Computed values

Al$_{2}$CNTa$_{4}$ (P-31m) was studied in DFT (r2SCAN), where its cell volume per atom equals 14.0 Å^3/atom.
Within SevenNet-0 (machine-learned potential), CuGaInTe$_{4}$ (P222) (remark: doubtful: it relaxed to a cell whose proportions differ from the given one's by over 8%) is found to have a cell volume per atom of 32.2 Å^3/atom.
CsZn4Bi2As (P4/mmm) was studied in PET-OMat-S (machine-learned potential) (remark: doubtful: the cell is unstable against strain in DFT), where its bulk elastic modulus equals 25 GPa.
Within SevenNet-l3i5 (machine-learned potential), Be$_{4}$S$_{2}$Se$_{3}$Zn (I-4m2) is found to have an E$_{form}$ of -0.86 eV atom⁻¹.
Within DFT (r2SCAN), EuPt (P63/mmc) is found to have a bulk elastic modulus of 75 GPa.
Within DFT-PBEsol, AuGaSeTe (P4mm) (lattice fixed to that of AuInTeSe) is found to have a mean density of states in a window of roughly ±0.2 eV centred on E$_{F}$ of 0.455 states/eV per atom.
Within OFR2, BPdPt (P2/m) ((001) biaxial strain, ε$_{∥}$ = +2.25%, ε$_{⊥}$ = 0) is found to have a mean density of states in a window of roughly ±0.2 eV centred on E$_{F}$ of 0.296 states/eV per atom.
CrNb$_{4}$ (C2/m) was studied in MACE-MPA-0 (machine-learned potential), where its E$_{form}$ equals 0.07 eV atom⁻¹.
Within DFT-PBEsol, Hf2TiSiC4 (P3m1) (P3m1 order with 30% unlike pairs) is found to have a m$_{h}$* (harmonic average over directions) of 1.734 m_e and a total energy with respect to the P3m1 configuration with 20% unlike-atom pairs of -18.57 meV per atom.
Within TASK, As$_{2}$CsO$_{8}$Ta (C2/m) is found to have an onset energy of strong light absorption (abs. coeff. 10/μm) of 5.206 eV, a reflectance at 589 nm of 6.752 %, a n(589 nm) of 1.702, an optical extinction coefficient at a wavelength of 589 nm of 0.000, a n(193 nm) of 1.886 and an optical extinction coefficient at a wavelength of 193 nm of 0.567.
Within PBEsol+D3, OZn (R3m) is found to have a computed bandgap of 0.84 eV. In experiments on OZn (P63mc), the band gap is 3.4 eV (298 K).
Pb2NiWO6 (C2/m) was studied in DFT (r2SCAN), where its maximum site-projected spin moment equals 1.698 Bohr magnetons.
Cu$_{2}$FePt$_{9}$ (P4/mmm) was studied in DFT-PBEsol, where its net magnetization equals 0.33 μB/atom.
AuNiPd$_{4}$Sn$_{2}$ (Pmmm) (lattice fixed to that of Pd$_{4}$NiCuSn$_{2}$) was studied in hybrid DFT (HSE06), where its computed bandgap equals 0.00 eV.
Within optB88-vdW, Al$_{5}$Cu$_{4}$Ni (P4/mmm) is found to have a mean density of states in a window of roughly ±0.2 eV centred on E$_{F}$ of 0.242 states/eV per atom.
Within hybrid DFT (HSE06), Cl$_{4}$CrLi$_{2}$ (C2/m) is found to have a maximum site-projected spin moment of 3.715 Bohr magnetons.